Computed values

At the r2SCAN shifted to the HSE06 gap + spin-orbit coupling level, FrRbSb3 (Fmmm, orthorhombic) shows a refractive index at 589 nm for light polarized along a of 3.58, an index of refraction along b at a wavelength of 589 nm of 2.30 and an index of refraction for c-polarized light (589 nm) of 2.77.

At the r2SCAN+rVV10 shifted to the HSE06 gap level, C8H10N4O4 (P-1, triclinic) shows an index of refraction at 589 nm along a principal axis tilted 62° from b of 1.50, an index of refraction at 589 nm along a principal axis tilted 33° from b of 1.87 and a principal index of refraction at λ = 589 nm with vibration direction 28° from c of 2.11.